First-principles data

## hexagonal KAuGe (P63/mmc, #194), (0001) surface, terminated at a different atomic plane
DFT-PBE results
surface energy per unit area: 0.45 J m-2

## LiY2Rh3 (R-3m), (01-12) surface
DFT-r2SCAN results
surface energy per unit area: 1.42 J m-2

## B2 CoGa, (110) surface
DFT-r2SCAN results
surface energy per unit area: 1.60 J m-2

## SrBeS2 (I-42d), (110) surface
DFT-r2SCAN results
surface energy per unit area: 0.34 J m-2